r2SCAN+rVV10 predicts that MgHgZn₂Se₄ (space group I4̄2m) has a volume of 24.8 Å³ per atom.
PET-OMat corrected by r2SCAN, by classical dynamics gives Ag₃Ti₄S₈ (space group R3m) (element: Ag, temperature: 600, vacancies: 0) a log tracer diffusion coefficient of Ag (or its upper limit) at 600 K in the perfect crystal of -4.72 log₁₀ of cm²/s and an activation energy of Ag's diffusion in the perfect crystal, in dynamics under a potential corrected by DFT of 0.16 eV.
r2SCAN gives the (0001) surface of Mg2BeZn3P4 (space group P-3m1) an ionization energy of 4.64 eV.
r2SCAN gives La₃ThN₄ (space group Pm3̄m) a surface energy of the lowest termination of the easiest face of 0.55 J/m² and a work function of the lowest termination of the easiest face of 1.39 eV.